Calculated properties

Within ωB97M-V//ωB97X-D3(BJ), the gas-phase dissociation SnMe3(NMe2)⁺ → SnMe2(NMe2)⁺ + CH3 (remark: not checked against measurements) is found to have a D(0 K) of 1.85 eV.
Nb (single atom) / free-standing 1L h-BN with one V_N was studied in rev-vdW-DF2 on r2SCAN+rVV10 geometries (remark: not checked against measurements; a trap on the path costs more to leave), where its through-layer migration barrier for an atom landing on the upper face, relative to its landing site equals 2.73 eV and its energy barrier for penetration through the sheet from below, measured from the landing site equals 2.73 eV.
Within r2SCAN, the Y_Si defect in zinc-blende SiGe (space group F-43m, #216) (an ordered alloy, charge -1, atom: Ge with 3 Si at 2.38 to 2.39 Å and 1 Y at 2.79 Å, 2.8 Å from the defect) (remark: leaves out electrons in basins with no nucleus) is found to have a Ge Bader charge q (ground state) of -0.59 e and a Ge Bader charge variation ΔQ with respect to the perfect lattice of -0.24 e.
a slab model of the monoclinic ZrO2 (011) surface (P21/c, free-standing, 8 cation layers) (with 1 adsorbed NH3 per face in a 38 Å² surface unit cell) was studied in one-shot HSE06 on r2SCAN+rVV10 orbitals and geometries (remark: not checked against measurements; sensitive to the arrangement of H), where its ionisation potential shift relative to the clean slab (measured from the bulk valence band maximum, averaged over the two faces) equals -0.18 eV.
A Zn atom (bonded to 4 O; 3.47 Å from the defect) at an O vacancy holding two H (charge +2; as one H on metal and a hydroxyl; the missing O was bonded to 2 In, 1 Ga and 1 Zn; nearest metals Ga at 1.7 Å, Zn at 2.0 Å, In at 2.6 Å, In at 2.9 Å and Ga at 3.1 Å) in low-density a-InGaZnO4 model with ρ = 5.53 g·cm⁻³ was studied in r2SCAN (remark: such values missed their lab check; a learned potential made the glass; the sign means little, as η is near 1), where its ⁶⁷Zn quadrupole coupling C_Q (eQV_zz/h) equals 21.8 MHz and its η_Q equals 0.95.
The reaction HfCp2Me2 → Hf(C5H5)2Me* + Me* (HfCp2Me2 = bis(cyclopentadienyl)dimethylhafnium) at a full inhibitor layer of butanal (bound by butanal → C4H7O* + ½ H2; 4.0 per nm²) on pristine W(110) (1.48 nm² periodic slab, gas held at 10 Pa) was studied in transition-state theory on optB88-vdW//r2SCAN+rVV10 (remark: not checked against measurements; from a constrained structure, not a true saddle; other bonds change too; the inhibitors move aside, over an unknown barrier; the top may be a constrained point on the way into the layer; with estimated vibrations), where its Arrhenius activation energy for reaction from the adsorbed state (250 °C) equals 0.33 eV, its log10[k(250 °C)/s⁻¹] for the adsorbed precursor state reacting equals 8.9 and its log10 of the fraction of impinging molecules that react at 250 °C equals -3.8.
Ca+Hf co-substituted rocksalt GaN (cation-site fractions: 25% Ca, 25% Hf) (unstressed, disorder represented by a single Ga24Ca12Hf12N48 quasirandom cell) was studied in r2SCAN+rVV10, where its cell volume normalised by the number of cation sites equals 23.45 Å3.
wurtzite Al0.75Sc0.25N with oxygen substituted on 12.5% of anion sites and a compensating cation-vacancy concentration of 4.17% of cation sites (no applied stress, one quasirandom Al34Sc12N42O6 supercell, lowest-energy route found for polarity inversion of 48 f.u., path unconstrained) was studied in LDA (remark: not checked against measurements), where its ferroelectric switching barrier equals 67.1 meV per formula unit.
(101) cleavage of nickel monosilicide (space group Pnma, #62) (MnP structure, setting with c > a > b, interlayer spacing 0.71 Å at the cut, Si termination on both surfaces) was studied in r2SCAN, where its unrelaxed E_sep (opening δ = 1.4 Å) equals 3.349 J m⁻², its unrelaxed E_sep (opening δ = 1.9 Å) equals 3.789 J m⁻², its unrelaxed E_sep (opening δ = 2.6 Å) equals 3.996 J m⁻², its unrelaxed E_sep (opening δ = 3.6 Å) equals 4.103 J m⁻² and its unrelaxed W_sep at large separation equals 4.154 J m⁻².
Within PBE0-D3(BJ)//ωB97X-D3(BJ), WF6 + HCOOH → W(HCOO)F5 + HF (gas-phase protonolysis) (remark: the same calculation in ωB97M-V missed its lab check on transition metals' reaction enthalpies) is found to have a Δ_rH(298 K) of 48.0 kJ/mol.
Within ωB97M-V//ωB97X-D3(BJ), the gas-phase fragmentation C6F14⁺ → CF3CF2CFCF2CF2CF3⁺ + F with rearrangement of the fragment ion (parent molecule: perfluorohexane) (remark: not checked against measurements) is found to have a D(0 K) of 2.36 eV.
The reaction O-AlMe2* + NH2 → O-AlMe(CH2)* + NH3 (hydrogen abstraction by a radical; following O-H* + AlMe3 → O-AlMe2* + CH4; the grafted Al is bonded to one O and one OH of the surface) on OH-terminated α-cristobalite SiO2(101) with 4.9 OH nm⁻² as single silanols (simulation cell of area 1.63 nm²) was studied in rev-vdW-DF2//r2SCAN+rVV10 (remark: not checked against measurements), where its ΔE_rxn (separated reactants → separated products) equals -0.48 eV, its energy change on going from infinitely separated reactants to surface-bound products, before any desorb equals -0.80 eV and its E_des of the gas-phase product equals 0.32 eV.